LDA predicts that a free-standing 2D crystal of ordered GaTe0.5S0.5 has an electron affinity χ of 4.56 eV.

r²SCAN+SOC predicts that a free-standing 2D crystal of HfSe3 has an electron affinity χ of 4.77 eV.

r²SCAN+SOC predicts that an In_Nb center in a sheet of NbOBr2 (1 out of 8) has an electron affinity χ of 5.40 eV.

PBEsol gives the (001) surface of CoPSe [P213] (11.0 Å film) an electron affinity χ of 4.91 eV.

AM05 gives the (101) surface plane of Cs2GeCl4Br2 [I4/mmm, no. 139] (11.9 Å thin film) an electron affinity χ of 4.34 eV.

r2SCAN gives the (100) surface plane of CsCNSe [Pnma, no. 62] (12.1 Å thin film) an electron affinity χ of 1.14 eV.

PBEsol gives the (110) surface of ZrNH [F-43m] (5.3 Å film) an electron affinity χ of 3.43 eV.

HSE06 predicts that the (100) surface of Cd3Hg2S4Te [Imm2] (8.5 Å film) has an electron affinity χ of 4.26 eV.

HSE06 gives the (11-20) surface of CaSnO3 [R-3] (5.5 Å film) an electron affinity χ of 3.12 eV.

HSE06 predicts that a free-standing 2D crystal of Ge2Si10H3 (Br-terminated in place of the outermost H) has an electron affinity χ of 4.57 eV.

EV93 gives the (11-20) surface plane of Pb4CdS3Se2 [R3m, no. 160] (4.2 Å thin film) an electron affinity χ of 2.57 eV.

HSE12s gives the (010) surface plane of AgMnO4 [P21/c, no. 14] (8.3 Å thin film) an electron affinity χ of 5.79 eV.